DFT results

At the PBEsol level, an In dopant on a Ge site (In_Ge) (5-fold site) in LaCoGe3 in #107 (1 in 15) shows a ΔE_sub of 0.9 eV.
At the LDA level, a Pd dopant on an Ir site (Pd_Ir) in Y3Ir2AgIn3 in #157 (1 in 6) (remark: doubtful: it includes the strain energy of another functional's geometry) shows a ΔE_sub of -0.6 eV.
At the HSE06 level, a Pb dopant on a Bi site (Pb_Bi) (6-fold site) in pilsenite (Bi4Te3) (1 in 16) shows a ΔE_sub of -0.4 eV.
At the PBEsol level, an Al dopant on a Si site (Al_Si) (site 2 of 3) in beta′-Mg9Si5 (1 in 10) shows a ΔE_sub of 0.7 eV.
At the PET-MAD-S 1.6 (machine-learned potential) level, a W dopant on a Ba site (W_Ba) in trigonal barium silicide in #164 (1 in 9) shows a ΔE_sub of 4.1 eV.
At the PET-OMat-S (machine-learned potential) level, an Al dopant on a Co site (Al_Co) in cobalt(II) dicyanamide in #58 (1 in 4) shows a ΔE_sub of -3.6 eV.
At the PBEsol level, a Sb dopant on an As site (Sb_As) (site 3 of 3) in Al7P2As5 in #44 (1 in 10) (remark: doubtful: it relaxed to a cell whose proportions differ from the given one's by over 8%) shows a ΔE_sub of 0.8 eV.
According to r²SCAN+rVV10, F substituting for O (4-fold site) in RbScSe2O6 in P63mc (1 in 24) (remark: doubtful: it includes the strain energy of another functional's geometry) has a ΔE_sub of -0.5 eV.
According to PBEsol, a Pb dopant on a Cu site (Pb_Cu) in CuCdAlTe3 in #8 (1 in 6) (remark: doubtful) has a ΔE_sub of 1.3 eV.
At the r²SCAN level, Ge substituting for P in LiNiPO4 in Cmcm (1 in 6) shows a ΔE_sub of 4.7 eV.
According to r²SCAN+rVV10, a Pb dopant on an Y site (Pb_Y) (site 2 of 3) in monoclinic yttrium(III) oxide in #12 (1 in 12) (remark: doubtful: it includes the strain energy of another functional's geometry) has a ΔE_sub of 7.8 eV.
At the r²SCAN level, a Hf dopant on a Nb site (Hf_Nb) in La3NbO7 in #20 (1 in 4) shows a ΔE_sub of 0.5 eV.
According to LDA, a Nb dopant on a Ta site (Nb_Ta) in Ta2Co in #140 (1 in 16) (remark: doubtful: it includes the strain energy of another functional's geometry) has a ΔE_sub of 0.1 eV.
According to r²SCAN+rVV10, a Pb dopant on a Ta site (Pb_Ta) (next to 6 C) in TaNbCN in #156 (1 in 12) has a ΔE_sub of 8.5 eV.
At the MACE-MPA-0 (machine-learned potential) level, an I dopant on a Te site (I_Te) (site 3 of 5) in a sheet of In2Ga4Te5Se (1 in 15) shows a ΔE_sub of 0.1 eV.
At the PET-OMat-S (machine-learned potential) level, a Ti dopant on a Mo site (Ti_Mo) in Hf2MoZn2 in #65 (1 in 7) shows a ΔE_sub of 0.0 eV.
According to PBEsol+D3(BJ), bismuth replacing aluminum in zincblende AlSb (1 in 27) (remark: doubtful: it includes the strain energy of another functional's geometry) has a ΔE_sub of 1.4 eV.
According to PBEsol, a Fe dopant on a Mn site (Fe_Mn) in LaMn2SiN in #63 (1 in 12) (remark: not the ground state) has a ΔE_sub of 0.0 eV.
According to r²SCAN+D3(BJ), a Te dopant on a Se site (Te_Se) in beta-indium(II) selenide (1 in 16) has a ΔE_sub of 0.5 eV.
According to r²SCAN+rVV10, a Pd dopant on a Cu site (Pd_Cu) (site 1 of 2) in YbCu2 in #194 (1 in 24) has a ΔE_sub of -1.1 eV.
According to r²SCAN, Zr substituting for Sn in Cu2ZnSnSe4 in I-42m (1 in 5) has a ΔE_sub of -2.4 eV.
At the SCAN+rVV10 level, Sn substituting for In (site 1 of 5) in In5AlAs2Sb4 in Pm (1 in 10) (remark: doubtful: it includes the strain energy of another functional's geometry) shows a ΔE_sub of 0.8 eV.
According to PBEsol, a Sn dopant on an In site (Sn_In) (10-fold site) in RhIn5 in #140 (1 in 20) has a ΔE_sub of 0.1 eV.
At the HSE06 level, a La dopant on a Ba site (La_Ba) (next to 4 Al and 8 Ga) in ordered BaGa1.5Al0.5 in #69 (1 in 8) shows a ΔE_sub of -0.5 eV.